compound & case & functional & remark & result \\
\hline
the aqueous cleavage of the Si-Si bond of SiF3-SiH2OH (a cluster model of silicon) by F⁻ & 3 further explicit waters, etchant at 1 mol/L, associative path & PBE0-D3(BJ)/SMD//B3LYP-D4 & this method missed its lab check & ΔG of the reactant complex vs. separated reactants (25 °C) 6.7 kJ mol⁻¹; activation free energy from the separated reactants to the first transition state (Si–F bond formation) at 25 °C 11.0 kJ mol⁻¹; ΔG of the first intermediate (adduct) vs. separated reactants at 25 °C -27.9 kJ mol⁻¹; Gibbs energy of the second transition state relative to the separated reactants (Si-O forms, Si-Si breaks and H transfer, 25 °C) 63.0 kJ/mol; second-intermediate free energy referenced to the free reactants (bond broken, entering group bonded to the centre, 25 °C) 31.6 kJ mol⁻¹; Gibbs energy ΔG of transition state 3 (involving 4 hydrogen transfers) at 25 °C referenced to the reactants at infinite separation 34.1 kJ mol⁻¹ \\
the aqueous cleavage of the Ge-O bond of Ge(OH)3-OSiH3 (a cluster model of SiGe's oxide) by HF2⁻ & 1 further explicit water, etchant at 1 mol/L, associative path & ωB97M-V/SMD//B3LYP-D4 & this method missed its lab check; with so few waters the separated reactants lie too high, so the etchant seems too reactive & ΔG of the reactant complex vs. separated reactants (25 °C) 10.1 kJ mol⁻¹; activation free energy from the separated reactants to the first transition state (Ge–F bond formation) at 25 °C 15.7 kJ mol⁻¹; ΔG(separated reactants → intermediate adduct) at 25 °C 3.5 kJ mol⁻¹; Gibbs free energy of TS2 (Ge–O bond cleavage with H transfer) relative to the separated reactants at 25 °C 21.2 kJ mol⁻¹; G(product complex) − G(separated reactants) at 25 °C -10.9 kJ mol⁻¹ \\
aqueous-phase scission of the Si-C linkage by HF with H3O⁺ in the Si(OH)F2-CH3 cluster representing a low-κ organosilicate dielectric & extra explicit H2O: 3, etchant: 1 mol/L, preassociated, mechanism: associative & DLPNO-CCSD(T)/CBS//B3LYP-D4 plus ωB97M-V/SMD solvation & this method missed its lab check & ΔG of the reactant complex vs. separated reactants (25 °C) 25.6 kJ mol⁻¹; free energy of TS1 (Si–F formation with H transfer) relative to the isolated reactants at 25 °C 54.5 kJ mol⁻¹; ΔG(separated reactants → intermediate adduct) at 25 °C 46.6 kJ mol⁻¹; second-transition-state Gibbs free energy relative to the reactant asymptote, Si-O forms, Si-C breaks and H transfer, 25 °C 155.0 kJ mol⁻¹; G(product complex) − G(separated reactants) at 25 °C -69.4 kJ mol⁻¹ \\
the aqueous oxidation of the Si-Ge bond of Si(OH)3-Ge(GeH3)3 (a cluster model of SiGe) by peracetic acid & 3 further explicit waters, etchant at 1 mol/L, multistep oxidation & ωB97M-V/SMD//B3LYP-D4 & this method missed its lab check & ΔG of the reactant complex vs. separated reactants (25 °C) 12.6 kJ mol⁻¹; free energy of TS1 (Si–O formation with H transfer) relative to the isolated reactants at 25 °C 68.2 kJ mol⁻¹; ΔG of the first intermediate (adduct) vs. separated reactants at 25 °C 64.8 kJ mol⁻¹; Gibbs free energy of the second intermediate (adduct) relative to the separated reactants at 25 °C 37.6 kJ mol⁻¹; TS3 Gibbs energy relative to the separated reactants at 25 °C (Ge-O formation, Si-Ge rupture, O-O rupture, H transfer) 68.4 kJ mol⁻¹; G(product complex) − G(separated reactants) at 25 °C -453.7 kJ mol⁻¹ \\
wet-etch step in which HF and H3O⁺ in water jointly break the Si-N bond of the SiCN cluster model SiF3-N(CH3)SiH3 & extra explicit H2O: 3, etchant: 1 mol/L, preassociated, mechanism: associative & PBE0-D3(BJ)/SMD//B3LYP-D4 & this method missed its lab check & ΔG of the reactant complex vs. separated reactants (25 °C) 32.8 kJ mol⁻¹; free energy of TS1 (Si–F formation with H transfer) relative to the isolated reactants at 25 °C 56.1 kJ mol⁻¹; ΔG of the first intermediate (adduct) vs. separated reactants at 25 °C 35.2 kJ mol⁻¹; Gibbs free energy of the second intermediate (adduct) relative to the separated reactants at 25 °C -22.5 kJ mol⁻¹; G(product complex) − G(separated reactants) at 25 °C -72.6 kJ mol⁻¹ \\
acetic-acid cleavage of the Si–N bond in Si(OH)3–N(SiH3)2 (Si3N4 cluster model) in aqueous solution & explicit solvation by 3 further H2O, 1 mol dm⁻³ etchant, by an associative mechanism & PBE0-D3(BJ)/SMD//B3LYP-D4 & this method missed its lab check & ΔG of the reactant complex vs. separated reactants (25 °C) 9.6 kJ mol⁻¹; activation free energy from the separated reactants to the first transition state (Si–O bond formation) at 25 °C 76.2 kJ mol⁻¹; ΔG(separated reactants → intermediate adduct) at 25 °C 50.5 kJ mol⁻¹; relative free energy of TS2 at 25 °C (Si-N cleavage, separated reactants taken as zero) 54.6 kJ mol⁻¹; G(product complex) − G(separated reactants) at 25 °C 4.7 kJ mol⁻¹ \\
H2SO4-assisted Si-O hydrolysis step in aqueous etching of SiO2 (modeled by the Si(OSiH3)3-OH cluster) & extra explicit H2O: 3, etchant: 1 mol/L, preassociated, mechanism: associative & PBE0-D3(BJ)/SMD//B3LYP-D4 & this method missed its lab check & ΔG of the reactant complex vs. separated reactants (25 °C) 19.6 kJ mol⁻¹; free energy of TS1 (Si–O formation with H transfer) relative to the isolated reactants at 25 °C 78.8 kJ mol⁻¹; ΔG(separated reactants → intermediate adduct) at 25 °C 73.2 kJ mol⁻¹; Gibbs free energy of TS2 (Si–O bond cleavage with H transfer) relative to the separated reactants at 25 °C 80.1 kJ mol⁻¹; G(product complex) − G(separated reactants) at 25 °C 16.5 kJ mol⁻¹ \\
the aqueous cleavage of the Si-N bond of Si(OH)3-NHSi(OH)3 (a cluster model of silicon nitride) by HF2⁻ with NH4⁺ & 3 further explicit waters, etchant at 1 mol/L, its parts already together, associative path & LC-ωPBE-D3(BJ)/SMD//B3LYP-D4 & this method missed its lab check & ΔG of the reactant complex vs. separated reactants (25 °C) 6.8 kJ mol⁻¹; activation free energy from the separated reactants to the first transition state (Si–F bond formation) at 25 °C 50.3 kJ mol⁻¹; ΔG of the first intermediate (adduct) vs. separated reactants at 25 °C 25.4 kJ mol⁻¹; G(TS2) − G(separated reactants) for H transfer at 25 °C 40.2 kJ mol⁻¹; Gibbs free energy of the second intermediate (adduct) relative to the separated reactants at 25 °C -6.5 kJ mol⁻¹; Gibbs free energy of TS3 (Si-N bond cleavage) relative to the separated reactants at 25 °C 4.6 kJ mol⁻¹ \\
aqueous reaction Si(OH)3-OH + H3O⁺ (acid hydrolysis of the Si-O bond) & explicit solvation by 6 further H2O, 1 mol dm⁻³ etchant, by an associative mechanism & ωB97M-V/SMD//B3LYP-D4 & this method missed its lab check; probably too high, as the hydronium must stay beside the bond & ΔG of the reactant complex vs. separated reactants (25 °C) 15.7 kJ mol⁻¹; ΔG of the first intermediate (adduct) vs. separated reactants at 25 °C 58.5 kJ mol⁻¹; Gibbs free energy of the second intermediate (adduct) relative to the separated reactants at 25 °C 60.6 kJ mol⁻¹; Gibbs free energy of TS3 (Si-O bond cleavage) relative to the separated reactants at 25 °C 61.5 kJ mol⁻¹; G(product complex) − G(separated reactants) at 25 °C 18.2 kJ mol⁻¹ \\
wet chemical oxidation of the In-As bond in InAs (cluster model In(OH)2(H2O)-AsH2) by aqueous H2O2 & reactants plus 4 explicit H2O, etchant conc. 1 M, multistep oxidative route & PBE0-D3(BJ)/SMD//B3LYP-D4 & this method missed its lab check; includes the metal's uptake of water; the metal may hold too few waters & ΔG of the reactant complex vs. separated reactants (25 °C) -24.8 kJ mol⁻¹; ΔG(TS1) relative to reactants at infinite separation, As-O forms, O-O breaks, 2 H transfers, 25 °C 78.7 kJ mol⁻¹; Gibbs energy of the first intermediate relative to the separated reactants, with the bond whole and no new group other than water on the metal after the oxidant has split, 25 °C -252.8 kJ mol⁻¹; Gibbs free energy of TS2 (2 H transfers) relative to the separated reactants at 25 °C -242.7 kJ mol⁻¹; relative Gibbs free energy of intermediate 2 vs. separated reactants, target bond still intact, no new ligand other than water on the metal after oxidant cleavage, at 25 °C -268.9 kJ mol⁻¹; G(product complex) − G(separated reactants) at 25 °C -268.7 kJ mol⁻¹ \\
the aqueous cleavage of the Sn-N bond of SnF3-NHSn(OH)3 (a cluster model of the oxidised surface of a nitride of Sn) by water & 3 further explicit waters, in pure water, hydrolysis & ωB97M-V/SMD//B3LYP-D4 & this method missed its lab check; includes the metal's uptake of water; the metal may hold too few waters; forms with a further bridge, which can be much lower, were left out & ΔG of the reactant complex vs. separated reactants (25 °C) -180.7 kJ mol⁻¹; ΔG(separated reactants → TS) at 25 °C for Sn–N rupture -96.6 kJ mol⁻¹; G(product complex) − G(separated reactants) at 25 °C -179.5 kJ mol⁻¹ \\
aqueous F⁻ attack on the Si-H bond of Si(SiH3)2(OH)-H, a cluster model of silicon, in the presence of NH4⁺ & extra explicit H2O: 3, etchant: 1 mol/L, preassociated, mechanism: associative & DLPNO-CCSD(T)/CBS//B3LYP-D4 plus ωB97M-V/SMD solvation & this method missed its lab check & ΔG of the reactant complex vs. separated reactants (25 °C) 21.8 kJ mol⁻¹; activation free energy from the separated reactants to the first transition state (Si–F bond formation) at 25 °C 44.9 kJ mol⁻¹; ΔG(separated reactants → intermediate adduct) at 25 °C 40.5 kJ mol⁻¹; ΔG(TS2, Si–H cleavage + H transfer) vs. separated reactants at 25 °C 79.0 kJ mol⁻¹; G(product complex) − G(separated reactants) at 25 °C -49.8 kJ mol⁻¹ \\
cleavage of the SiH(OH)-Si back bond (the Si-Si bond) by water with NH3 as helper on an edge of a ten-atom Si cluster capped with H, representing a Si(100) face, in aqueous solution & 3 extra explicit H2O, [etchant] = 1 M, direct route, no adduct & PBE0-D3(BJ)/SMD//B3LYP-D4 & this method missed its lab check & ΔG of the reactant complex vs. separated reactants (25 °C) 6.5 kJ mol⁻¹; ΔG‡ relative to separated reactants at 25 °C (TS1: Si–O forming, Si–Si breaking, H transfer) 41.3 kJ mol⁻¹; Gibbs free energy of the intermediate (bond cleaved, new group on the central atom) relative to the separated reactants at 25 °C 17.7 kJ mol⁻¹; G(TS2) − G(separated reactants) for H transfer at 25 °C 30.5 kJ mol⁻¹; G(product complex) − G(separated reactants) at 25 °C -45.4 kJ mol⁻¹ \\
the aqueous cleavage of the Si-C bond of Si(OH)F2-CH2SiH3 (a cluster model of SiC or SiCO) by water (helped by NH3) & 3 further explicit waters, etchant at 1 mol/L, associative path & r2SCAN-D4/SMD//B3LYP-D4 & this method missed its lab check & ΔG of the reactant complex vs. separated reactants (25 °C) -8.3 kJ mol⁻¹; free energy of TS1 (Si–O formation with H transfer) relative to the isolated reactants at 25 °C 34.6 kJ mol⁻¹; ΔG(separated reactants → intermediate adduct) at 25 °C -9.0 kJ mol⁻¹; Gibbs energy of the Si–C cleavage/H-transfer transition state (TS2) at 25 °C measured from the reactants at infinite separation 118.2 kJ mol⁻¹; G(product complex) − G(separated reactants) at 25 °C -99.0 kJ mol⁻¹ \\
aqueous etching reaction in which HF acts with HCl to split the Si–N bond of Si(NH2)2(OH)-N(SiH3)2 (a model cluster for Si3N4) & extra explicit H2O: 3, etchant: 1 mol/L, preassociated, mechanism: associative & r2SCAN-D4/SMD//B3LYP-D4 & this method missed its lab check & ΔG of the reactant complex vs. separated reactants (25 °C) -24.5 kJ mol⁻¹; free energy of TS1 (Si–F formation with H transfer) relative to the isolated reactants at 25 °C -10.2 kJ mol⁻¹; ΔG of the first intermediate (adduct) vs. separated reactants at 25 °C -44.1 kJ mol⁻¹; Gibbs free energy of the second intermediate (adduct) relative to the separated reactants at 25 °C -94.3 kJ mol⁻¹; relative Gibbs energy of the third transition state (Si-O bond formation, 25 °C, separated reactants = 0) -82.6 kJ mol⁻¹; relative Gibbs energy of intermediate 3 (adduct, 25 °C, separated reactants = 0) -100.4 kJ mol⁻¹ \\
aqueous cleavage of the Si-N bond of Si(OSi(OH)3)(OH)2-NHSiH3 (a cluster model of nitride with silica on it) by water (helped by NH3) & explicit solvation by 3 further H2O, 1 mol dm⁻³ etchant, by an associative mechanism & PBE0-D3(BJ)/SMD//B3LYP-D4 & this method missed its lab check & ΔG of the reactant complex vs. separated reactants (25 °C) 1.5 kJ mol⁻¹; free energy of TS1 (Si–O formation with H transfer) relative to the isolated reactants at 25 °C 48.2 kJ mol⁻¹; ΔG of the first intermediate (adduct) vs. separated reactants at 25 °C 32.3 kJ mol⁻¹; G(TS2) − G(separated reactants) for H transfer at 25 °C 49.0 kJ mol⁻¹; Gibbs free energy of the second intermediate (adduct) relative to the separated reactants at 25 °C 18.2 kJ mol⁻¹; G(product complex) − G(separated reactants) at 25 °C -25.4 kJ mol⁻¹ \\